Calculations on C7H17NO2Si (space group P2_1) with r²SCAN+rVV10 yield a distance to the next valence band of 0.00 eV.
With DFT (r2SCAN), we obtain for KAgSO4 (space group P63) a distance to the next valence band of 0.00 eV.